{"compound": "Ti3NiIr2Al3", "space_group": "P-62m, hexagonal", "method": "r2SCAN meta-GGA", "mean imaginary dielectric constant ε₂ due to interband transitions at wavelengths of 800 to 2500 nm": 33}
{"compound": "SmOs4B4", "space_group": "P42/n, tetragonal", "method": "r2SCAN meta-GGA", "mean imaginary dielectric constant ε₂ due to interband transitions at wavelengths of 800 to 2500 nm": 18}
{"compound": "ScTiP2", "space_group": "R-3m, rhombohedral", "method": "r2SCAN meta-GGA", "mean imaginary dielectric constant ε₂ due to interband transitions at wavelengths of 800 to 2500 nm": 14}
{"compound": "Y2NbRu5Si2", "space_group": "P4/mbm, tetragonal", "method": "r2SCAN meta-GGA", "mean imaginary dielectric constant ε₂ due to interband transitions at wavelengths of 800 to 2500 nm": 19}
{"compound": "La2IrPdP2", "space_group": "P-6m2, hexagonal", "method": "r2SCAN meta-GGA", "mean imaginary dielectric constant ε₂ due to interband transitions at wavelengths of 800 to 2500 nm": 25}
{"compound": "La2Ni4GaAs3", "space_group": "P-4m2, tetragonal", "method": "r2SCAN meta-GGA", "mean imaginary dielectric constant ε₂ due to interband transitions at wavelengths of 800 to 2500 nm": 23}
{"compound": "NiThI", "space_group": "C2/m, monoclinic", "method": "r2SCAN+rVV10", "mean imaginary dielectric constant ε₂ due to interband transitions at wavelengths of 800 to 2500 nm": 12}
{"compound": "Zr2TiAl3", "space_group": "P63/mmc, hexagonal", "method": "r2SCAN meta-GGA", "mean imaginary dielectric constant ε₂ due to interband transitions at wavelengths of 800 to 2500 nm": 39}